Crystal & Symmetry & System & Method & Remark & Result \\
\hline
SiC (silicon carbide) & P63mc & Ga_Si at the C core of the vacancy-type Frank partial, 4H polytype, b = 1/4[0001], u = ⟨11-20⟩, stacking-fault plane (0001), lowest-energy core model found, linear defect density 1 per 12.3 Å & dielectric-dependent r2SCAN hybrid on r2SCAN geometries & the same calculation in r2SCAN missed its lab check in Si; the clean core has a lower form, which was corrected for & binding energy to the dislocation (positive if they attract, charge -1) 0.87 eV \\
tetragonal SrTiO3 & I4/mcm & Tc on Ti's site, net spin 2 μB at charge +1 and 3 μB at charge 0 & HSE06 & depends on the cell's size; may include a distortion of the host itself; such energies were too low in their lab check & vertical emission energy if radiative (electron capture at charge +1) 0.75 eV; vertical photoionization energy (electron release from charge 0) 2.65 eV; vertical emission energy if radiative (hole capture at charge 0) 0.70 eV; vertical photoionization energy (hole release from charge +1) 2.60 eV \\
amorphous In-Ga-Zn oxide (In:Ga:Zn = 1:3:2) & - & nearest metal to an H on metal at interstitial H (charge -1) & LAK ΔSCF on r2SCAN geometries & not checked against measurements; a learned potential made the glass; some sites include a lasting rearrangement of the glass; most sites probably have a lower form & scatter (1σ) of the core-level Ga 2p binding-energy shift (over 12 sites where that is Ga) 0.25 eV; scatter (1σ) of the core-level In 3d binding-energy shift (over 5 sites where that is In) 0.32 eV \\
polar o-phase (Pca21) ZrO2 (111) film with 6 layers of metal ions and vacuum on both sides & - & polar axis ∥ c, per 1×2 cell of 92 Å²: 2 OH⁻ on the positive face, 2 H⁺ on the negative face, 2 Y-for-Zr substitutions, 1 O vacancy, with Y in the surface cation layer at the positive end of the polarization & r2SCAN on r2SCAN+rVV10 geometries & not checked against measurements & solution energy (taking up bixbyite Y2O3 and giving off monoclinic ZrO2) -0.938 eV per Y \\
NbSi2 (niobium disilicide) & P6222 & copper diffusion via vacancies, occupying the Si lattice site, associated with a missing Si atom & r²SCAN & - & Bader charge of Cu (at the transition state) -0.15 e; magnetic moment of Cu (at the transition state) 0 μB; relaxation volume (at the transition state) 0.6 Å³; shortest Cu-Nb distance (at the transition state) 2.55 Å; shortest Cu-Si distance (at the transition state) 2.60 Å \\
a-InZnO (In:Zn = 1:5) & - & Zn atom (neighbours O at 1.93, 1.94 and 2.02 Å; H at 1.69 Å; nearest metal Zn at 2.70 Å; 1.69 Å from the defect) at an O vacancy holding one H (charge +1; as H on metal; the missing O was bonded to 1 In and 3 Zn; nearest metals Zn at 2.0 Å, Zn at 2.2 Å, In at 2.6 Å, Zn at 2.7 Å and Zn at 3.2 Å) & HSE06 ΔSCF on r2SCAN geometries & not checked against measurements; a learned potential made the glass; without the cell's charged background, about 0.2 eV higher per unit of positive charge & core-level Zn 2p binding-energy shift (relative to its element's mean in the defect-free film) 0.08 eV \\
Mo (molybdenum) & Im-3m & ordered alloy with tellurium at a site fraction x = 1/16 on the molybdenum sublattice, charge-neutral Mo15Te cell with Pm-3m symmetry, uniaxial tensile loading along [100], all other stress components relaxed to zero & r²SCAN & - & distance between the Mo-Mo neighbours that the load stretches most (at 0% tensile strain) 3.221 Å; distance between the Mo-Mo neighbours that the load stretches most (at 1% tensile strain) 3.257 Å; distance between the Mo-Mo neighbours that the load stretches most (at 2.5% tensile strain) 3.311 Å; distance between the Mo-Mo neighbours that the load stretches most (at 5% tensile strain) 3.403 Å; distance between the Mo-Mo neighbours that the load stretches most (at 7.5% tensile strain) 3.496 Å; distance between the Mo-Mo neighbours that the load stretches most (at 10% tensile strain) 3.595 Å \\
otherwise clean Si(001)-2×1, with its top layer of Ge & - & reaction SnH2* → SnH* + H* (decomposition of an adsorbed fragment; the group's H moves to a surface Ge atom that is two bonds from its site) bridging the two atoms of one dimer (Ge and Ge), 2.36 nm² cell & r2SCAN+rVV10 & - & change in the cell's outward dipole (at the transition state, from the surface before the step) -0.04 e Å; Hirshfeld charge of the reacting Ge atom (at the transition state) 0.10 e; Hirshfeld charge of the reacting Sn atom (at the transition state) 0.27 e; Hirshfeld charge of the reacting H atom (at the transition state) -0.09 e; change in the cell's outward dipole (with the products adsorbed, from the surface before the step) -0.09 e Å \\
isolated F atom on a free-standing pristine graphene sheet & - & permeation TS & r2SCAN+rVV10 & bonds of the sheet break open & distance from the sheet's mid-plane 0.26 Å; Bader charge of F -0.70 e; magnetic moment in the PAW sphere of F 0.00 μB; shortest distance from the guest F to the sheet's C 1.38 Å; largest displacement of an atom of the sheet 1.32 Å; deformation energy of the sheet 9.07 eV \\
bare amorphous InGaZnO4 & - & one impact of a neutral 5 eV H atom, incident along the normal, on a line that passes 0.86 Å from O 2.0 Å below the top and 1.02 Å from Zn 2.0 Å below the top, slab at 0 K, at the moment of the greatest force on the projectile & PBEsol on r2SCAN geometries & not checked against measurements; one trajectory, not a mean; a learned potential made the glass & potential energy (relative to the slab at rest and the projectile far away) 4.11 eV \\
GeSe2 in the amorphous state & - & reaction Se-Se + H2S → Se-SH + H-Se of one molecule with one Se-Se bond, at one 2.34 Å bond picked for a low transition state, with the attacked Se bonded to 1 Se and 1 Ge, and the leaving Se to 1 Se and 1 Ge at an angle of 102° to the bond, with the molecule beside it, before it reacts & r2SCAN+rVV10 & a learned potential made the glass & Bader charge of the attacked Se -0.22 e; Bader charge of the leaving Se -0.19 e; Bader charge of the molecule's S 0.05 e; Bader charge of the transferred H -0.02 e \\
polar o-HfO2 co-doped on the cation sublattice with Ba (3.12%) and Nb (6.25%) & - & zero external stress, single Hf29Nb2BaO64 SQS cell, concerted ferroelectric switching by O migration across the cation layers via Pbcm & GGA-PBEsol & the same calculation in r2SCAN+rVV10 missed its lab check; real films switch at far lower fields & intrinsic coercive field from the path's steepest slope (forward) 17.4 MV/cm; intrinsic coercive field from the path's steepest slope (backward) 18.5 MV/cm \\
ZB gallium arsenide & - & vacancy–silicon complex (V_Ga–Si_Ga), charge -2, Cs symmetry, local vibrational mode: the highest of 3 & HSE06 at r2SCAN's lattice & - & harmonic wavenumber (64-site cell, one k-point) 405 cm-1 \\
Al0.25Ga0.75N with Si3N4 films on its polar faces & - & N atom (bonded to 1 N at 1.52 Å, 2 Si at 1.90 to 1.92 Å and 1 Ga at 2.13 Å; 0.0 Å from the defect's centre; 1.4 Å into the amorphous Si3N4 from the interface at the metal face (0001) of Al0.25Ga0.75N) at an N dangling bond (backed by two Si and one Ga) (charge +1; 1.4 Å into the amorphous Si3N4 from the interface at the metal face (0001) of Al0.25Ga0.75N) in a stack & PBEsol ΔSCF on HSE06 geometries & atoms' shifts narrowly missed their lab check; one small model of the interface & core-level N 1s binding-energy shift (relative to the same atom without the defect) 1.79 eV; initial-state part of the N 1s shift (relative to the same atom without the defect) 2.33 eV; final-state (screening) part of the N 1s shift (relative to the same atom without the defect) -0.54 eV \\
initially clean Si(100)-p(2×2) with buckled dimers after adsorption of 1.7 I atoms per nm² & - & 1.18 nm² supercell & r2SCAN+rVV10 & from a provisional projection & mean I-Si ICOHP (added I bonded to 1 Si) -5.44 eV; mean I-Si bond order ICOBI (added I bonded to 1 Si) 0.95 \\
gas-phase conversion of SiH(CH3)3 to SiHBr(CH3)2 via protonolysis by HBr with release of CH4 & - & - & PW6B95-D3(BJ)//ωB97X-D3(BJ) & the same calculation in ωB97M-V missed its lab check on activation energies & activation enthalpy at 298 K (from separated reactants, singlet path) 129.9 kJ/mol \\
otherwise uncovered (110) surface of GaSb & - & reaction SiH3* → SiH2* + H* (decomposition of an adsorbed fragment; the group's H moves to a surface Ga atom that is two bonds from its site, and its Si atom bonds to a surface Sb atom that is bonded to its site) at two bonded surface atoms (Ga-SiH3 and Sb-H), 1.58 nm² supercell & transition-state theory on rev-vdW-DF2//r2SCAN+rVV10 & r2SCAN+rVV10 missed its lab check on barriers & log10 of the rate constant of crossing the barrier in s⁻¹ (400 °C) 2.7; log10 of the rate constant of crossing the barrier in s⁻¹ (550 °C) 4.4; log10 of the rate constant of crossing the barrier in s⁻¹ (700 °C) 5.6 \\
Zn(C2H5)(acac)* on Pt(111) & - & acac: acetylacetonate & rev-vdW-DF2 & a bond is so stretched that an adsorbate may be little more than its pieces; a pose with a barely broken bond is lower; some starts fell apart, so it may be short-lived & zero-point energy change on adsorption -0.02 eV; net Bader charge on the adsorbate 0.38 e; work function change on adsorption (one adsorbate per 1.69 nm²) -1.04 eV; highest harmonic wavenumber of the adsorbate 3048 cm-1 \\
α-quartz SiO2 & P3221 & Ge on Si's site next to Sn on Si's site, net spin 1 μB at charge -1 and 0 μB at charge -2 & HISS & the same atoms are lower as another defect; such values missed their lab check & emission width at 0 K (hole capture at charge -2) 0.63 eV \\
a bilayer of H-MoSTe (Te-Mo-S from the bottom) on MoSe2 in AbA AbA stacking & - & sites lettered from the bottom, anions in capitals, strained to a common lattice & HSE06-D3(BJ) on r2SCAN+rVV10 geometries & not checked against measurements; sensitive to the layer spacing, which this method didn't relax & energy relative to AbA BcB stacking 129.45 meV per unit cell \\
a-GaZnO (Ga:Zn = 1:2) & - & Zn atom (bonded to 4 O; 3.33 Å from the defect) at an O vacancy with one H 3.9 Å away (charge -1; as H on metal; the missing O was bonded to 1 Ga and 3 Zn; the metals nearest to the vacant site are Zn at 1.5 Å, Zn at 1.6 Å, Zn at 1.8 Å, Zn at 2.0 Å and Zn at 3.3 Å) & HSE06 on r2SCAN geometries & such values missed their lab check; a learned potential made the glass; metals trap two of the electrons, and in HSE06 such forms are almost never as stable as charge +1 & quadrupole coupling C_Q of ⁶⁷Zn 12.4 MHz \\
rearranged form of bare monoclinic HfO2(001), then modified (added HCl: 0.9 per nm²) & - & recoil ejection of H from the surface, outermost H coordinated to 1 O of the surface, kicked straight out along the normal, lateral cell area 1.06 nm², 0 K & r2SCAN molecular dynamics & not checked against measurements; from the kinematics of one elastic head-on hit from behind, so not a sputtering threshold & minimum He ion energy to give the threshold recoil 8.43 eV; minimum Ne ion energy to give the threshold recoil 29.9 eV; minimum Ar ion energy to give the threshold recoil 56.5 eV; minimum Kr ion energy to give the threshold recoil 115 eV; minimum Xe ion energy to give the threshold recoil 179 eV; minimum electron energy to give the threshold recoil 2.49 keV \\
a-InGaO (In:Ga = 2:1) & - & O atom (neighbours In at 2.08 Å (which has 6 O), In at 2.11 Å (6 O), In at 2.14 Å (5 O), In at 2.32 Å (6 O)), pristine, quenched model 2, 1 eV broadening, energies calibrated against the measured ZnO peak & r2SCAN with half a core hole & such values missed their lab check; a learned potential made the glass & onset of the O K-edge absorption (where the cross-section reaches 0.25 Mb) 531.76 eV; centroid of the O K-edge absorption (over 528 to 548 eV) 538.76 eV; peak energy of the O K-edge absorption (1st of 3 peaks) 533.3 eV; peak energy of the O K-edge absorption (2nd of 3 peaks) 535.8 eV; peak energy of the O K-edge absorption (3rd of 3 peaks) 539.9 eV \\
reaction HfCp2Cl2* → HfCpCl2* + (Cp)* on Si-terminated HfSi(210) (axes b < c < a) & - & - & optB88-vdW//rev-vdW-DF2 & this method puts whole depositions too far uphill & reaction energy (each species adsorbed separately) -0.78 eV \\
a single Ag adatom on Nb(100) & - & - & transition-state theory on PBEsol with r2SCAN+rVV10's prefactor & the same calculation in r2SCAN+rVV10 missed its lab check on barriers & rate per path of hopping in the easiest direction (25 °C) 680 s⁻¹; rate per path of hopping in the easiest direction (100 °C) 53000 s⁻¹; rate per path of hopping in the easiest direction (250 °C) 7.6e+06 s⁻¹; rate per path of hopping in the easiest direction (400 °C) 1.2e+08 s⁻¹ \\
Zn/Ta(100) (single adatom) & - & - & r2SCAN+rVV10 & - & distance to the nearest Ta atom (at its lowest site) 2.75 Å; height above the clean surface's outermost atom (at its lowest site) 1.44 Å; Bader charge (at its lowest site) -0.58 e; magnitude of its Hirshfeld spin moment (at its lowest site) 0.27 μB \\
amorphous In-Ga-Zn oxide (In:Ga:Zn = 2:1:1) & - & H atom (of a hydroxyl; nearest O at 0.982 and 1.80 Å; its O has In at 2.08 Å (which has 6 O), In at 2.29 Å (6 O), In at 2.51 Å (7 O)) at interstitial H (charge +1; as a hydroxyl; nearest metals Zn at 2.5 Å, In at 2.5 Å, Ga at 2.7 Å, In at 2.7 Å and In at 2.9 Å) & r²SCAN & such values missed their lab check, which had only other elements; a learned potential made the glass; includes a lasting rearrangement of the glass & quadrupole coupling C_Q of ²H 0.238 MHz; field-gradient asymmetry η 0.08 \\
wurtzite aluminum nitride & - & silicon–calcium complex (Si_Al–Ca_Al), energetically preferred configuration in each charge state & DD-r2SCAN & not checked against measurements & lowest principal value of the elastic dipole (positive if it expands the crystal) (charge +1, Fermi level at the valence band top) 7.8 eV; middle principal value of the elastic dipole (positive if it expands the crystal) (charge +1, Fermi level at the valence band top) 11.6 eV; highest principal value of the elastic dipole (positive if it expands the crystal) (charge +1, Fermi level at the valence band top) 14.8 eV \\
shorted capacitor of polar (Pca21) Hf0.5Zr0.5O2 (001) on Ti-ended TiN(111) and under Ta-ended TaN(111) & - & 8 cation planes thick, ordered alloy, rock-salt TiN and rock-salt TaN strained to fit the film, abrupt single-domain model, polarization counted from cubic fluorite, polarized away from the top interface & PBEsol on r2SCAN+rVV10 geometries & not checked against measurements; an electrode reconstructed; the film became distorted at an interface & out-of-plane electric field in the film (negative if it opposes the polarization) -3.2 MV/cm \\
an O vacancy with added H near the interface of orthorhombic Hf0.5Zr0.5O2(100) on amorphous Al2O3 & - & 0.7 Å into the amorphous Al2O3 from interface 1 & HISS & one site in one model; not checked against measurements & binding energy (positive if bound) relative to a free H atom (charge +1 before and after) 3.84 eV; binding energy (positive if bound) relative to a free H atom (Fermi level at the CBM of orthorhombic Hf0.5Zr0.5O2) 2.92 eV \\
shorted thin-film capacitor of wurtzite-structured Ga0.67Sc0.33N(0001) with Al-terminated NiAl(001) as top and bottom electrodes & - & film thickness: 8 cation planes, alloy order: zigzag minority-cation chains, electrodes: CsCl-type NiAl strained to the film, interfaces: abrupt, single domain & r2SCAN+rVV10 & not checked against measurements & out-of-plane polarization in the film's middle as a share of the bulk's 104 % \\
TS of the protolysis W(CH3)6(g) + HCOOH(g) → W(HCOO)(CH3)5(g) + CH4(g) & - & on the singlet surface & ωB97X-D3(BJ) & - & H-C distance (forming bond) 1.42 Å; H-C Mayer bond order (forming bond) 0.39 \\